gaseous TaCl4(NiPr2) (name: tetrachloro(diisopropylamido)tantalum) was studied in ωB97M-V//ωB97X-D3(BJ), where its contribution of nitrogen 2p atomic orbitals to the molecular orbital that loses an electron on vertical ionization equals 51 %, its contribution of chlorine 3p atomic orbitals to the molecular orbital that loses an electron on vertical ionization equals 22 %, its contribution of carbon 2p atomic orbitals to the molecular orbital that loses an electron on vertical ionization equals 15 %, its contribution of tantalum 5d atomic orbitals to the molecular orbital that loses an electron on vertical ionization equals 8 % and its RMS radius of the orbital vacated by vertical ionization equals 2.1 Å.

Within rev-vdW-DF2, *CF3C(O)O → *CF2C(O)O + *F on Ir(111) predosed with fluorine to 7.8 atoms nm⁻² (lateral cell area: 1.03 nm²) (remark: not checked against measurements) is found to have an energy change of the surface reaction, each species adsorbed on its own of 0.95 eV.

Within PBEsol, the band of the Si-O stretch of O bonded to Ir and Si (mixed with the rock of CH2 bonded to two C; 2 modes per cell) at the reacting site after the step O-H* + Ir(EtCp)(cod) → O-Ir(cod)* + EtCpH (cod = 1,5-cyclooctadiene) on α-cristobalite SiO2(101) with 4.9 single silanols per nm² (1.6 nm² cell) (remark: such values missed their lab check in r2SCAN+rVV10; another conformer than in r2SCAN+rVV10; the product may have lower forms) is found to have an intensity-weighted band centre (harmonic) of 990 1/cm.

Within HSE06, the Pt_Si-F_i complex in Si-I (lowest-energy structure taken separately for each charge) is found to have a relaxation volume for q = -1, EF at the VBM of 5.9 Å3, a relaxation volume of the defect with charge -1, electron chemical potential at the CBM of 8.7 Å3, a minimum dE_f/dε over defect orientations for biaxial tensile strain in the (001) plane, q = -1, EF at the VBM of -114 meV/%, a largest (most positive) strain derivative of the formation energy among defect orientations, (001) biaxial tension, charge state -1, Fermi level at the valence band maximum of 93 meV/%, a minimum ∂E_form/∂ε over orientations, uniaxial tension along [110] with lateral relaxation, charge state -1, Fermi level at Ev of -112 meV/% and a formation energy change per unit tensile strain under [110] uniaxial stress, highest value over orientations, q = -1, EF at the valence band maximum of 109 meV/%.

Within DD-r²SCAN + one-dimensional multiphonon theory with HSE06 coupling, Ag on Zn's site next to a vacancy of O in wurtzite ZnO (space group P63mc) (net spin 1 μB at charge +2 and 0 μB at charge +1) (remark: the carrier changes its orbital on the way; from an extrapolated curve; such values missed their lab check badly, and real capture can be far faster) is found to have a direct multiphonon hole capture cross-section at 300 K, charge state +1 of 5.7e-18 cm².

Within RPBE on r²SCAN geometries, vacancy-assisted Y migration in IrO2 (space group P4_2/mnm) (substitutional on the Ir site, paired with V_Ir) (remark: not checked against measurements; a structure wasn't relaxed in its final electronic state; activation energies built on it missed their lab check) is found to have a migration energy along [001] of 4.03 eV, an upper bound on the barrier to 3D long-range migration, Em of 4.03 eV and an E_saddle,max (solute hops) − E_min (solute–vacancy pair) of 2.53 eV.

Within r²SCAN + Landauer transport, the Sc impurity in a Σ5(001) twist boundary of FCC Cu (substitutional (Cu replaced), solute loading 1.56 atoms per nm²) (remark: this method missed its lab check on pure metals' clean boundaries; may not be converged) is found to have a change in specific resistance relative to the clean grain boundary of 0.154 fΩ m², a specific resistance of 0.312 fΩ m², a mean electron reflection probability of 25.7 % and an areal Landauer conductance of 0.8227 ×10¹⁵ S/m².

B on Si's site next to C on Si's site in beta-Si3N4 (space group P63/m) (net spin 2 μB at charge +1 and 1 μB at charge 0, in a metastable form at charge 0) was studied in r2SCAN (remark: from an extrapolated curve; such barriers missed their lab check, and real ones can be far lower), where its Marcus barrier for hole capture in charge state 0 equals 0.08 eV.